Computed values

When an In atom (neighbours O at 2.06, 2.08, 2.12, 2.16 and 2.24 Å; nearest metal Ga at 3.13 Å; 4.81 Å from the defect) at an O vacancy holding one H (charge 0; as H on metal; the missing O was bonded to 1 In, 1 Ga and 2 Zn; nearest metals Ga at 2.0 Å, In at 2.1 Å, Zn at 2.1 Å, Ga at 2.9 Å and Zn at 3.3 Å) in amorphous phase of InGaZnO4 (3 K/ps quench) is calculated with HSE06 on r2SCAN geometries (remark: not checked against measurements; a learned potential made the glass; this method's Ga and In couplings were 30 to 70% too small in two measured radicals; the isotropic part lacks core polarization; this form is never the stable one in HSE06), the isotropic ¹¹⁵In HFCC is 33.9 MHz, the principal value of A(¹¹⁵In) with the smallest magnitude is 32.1 MHz, the ¹¹⁵In hyperfine interaction along the principal axis of second-strongest coupling is 32.3 MHz and the A_max(¹¹⁵In) (hyperfine principal value of largest magnitude) is 37.2 MHz.